Simulation summary

## Cu Σ17(410) GB with S substituted for Cu at the loose site
r²SCAN (our DFT code, on a learned potential's structure) results
grain boundary specific resistivity: 0.759 fΩ m²

## oxygen on a monolayer of Rh on Ir(111), after 255 L of O2 at 200 K
kinetic Monte Carlo on r²SCAN (VASP, hop ceiling: 0.3) results
surface coverage of O atoms: 0.49 ML

## oxygen adsorbed on Nb(110) after dosing 300 L O$_2$ at 250 K
kinetic Monte Carlo on the mean of r²SCAN and BEEF-vdW results
remark: a bulk oxide is more stable
surface coverage of O atoms: 1 ML

## Sn in a void of the film (site 1, with 4 Ti and 5 Si as neighbours) at a contact of amorphous Ti0.50Si0.50 on Si, sample 23
a tunnelling model on HSE06 with spin–orbit coupling results
common logarithm of the specific contact resistance ρ$_c$ in Ω·cm²: -9.23

## amorphous Ti$_{0.50}$(Si,Ge)0.50 contact on Si$_{0.5}$Ge$_{0.5}$ (sample 18) with B in place of the plane-1 Si atom at site 1 (adjacent to 1 Ti, 1 Ge and 3 Si)
r²SCAN (VASP, relaxed, k points: 4) results
E$_{seg}$ relative to the bulk: -0.68 eV
Φ$_{Bn}$ shift: 0.160 eV
extra volume due to the impurity atom: -8.78 Å³

## Ga dopant occupying Si site 4 in plane 2 of an amorphous Co$_{0.50}$Si$_{0.50}$ contact to Si (2 Co and 3 Si nearest neighbors, sample 1)
r2SCAN meta-GGA results
extra volume due to the impurity atom: 3.08 Å³
residual energy E$_{res}$ after removing the dopant: 8e-05 eV
absolute residual volume change after dopant removal: 0.071 Å³

## Ge migration along Si²⁺-O-Si³⁺ at the Si(110)/SiO$_2$ interface (model D, across site 12, Si-O-Si angle 134°)
HSE06 hybrid DFT results
E$_f$ (relative to the atom in c-Si): 3.71 eV
final-state energy relative to the initial state of the hop: 0.240 eV
migration barrier: 0.76 eV

## Σ3 (110) twist grain boundary in W with O at interstitial site 1
r²SCAN (our DFT code, on a learned potential's structure, mesh ang: 32) results
grain boundary segregation energy per defect: -1.53 eV

## O hopping along Si⁰-Si²⁺-O at a Si(001)/SiO2 interface, model B (entry 35: Si-Si 2.42 Å, Si-O-Si 145°) with charge +1
r²SCAN (VASP, on a learned potential's structure, mesh: 2) results
migration barrier: 6.32 eV

## Σ3(112) grain boundary in W with H at interstitial site 3 and substitutional Si at the tight site
r²SCAN (our DFT code, on a learned potential's structure, grain ang: 14, mesh ang: 24) results
grain boundary segregation energy per defect: -0.0400 eV

## O on the Rh(111)-supported Ru monolayer with an interlayer of Ir (slab strained by +2%)
RPA (VASP) results
oxygen adsorption energy for the coverage step from 1/2 to 1 ML: -1.66 eV

## Ga substituting for Ge in the film of an amorphous Ti$_{0.50}$(Si,Ge)0.50 contact on Si$_{0.5}$Ge$_{0.5}$ (site 1, 5 Ti and 1 Ge neighbors, sample 13)
r²SCAN (VASP, unrelaxed, k points: 4) results
E$_{seg}$ relative to the bulk: -0.58 eV
Φ$_{Bn}$ shift: 0.014 eV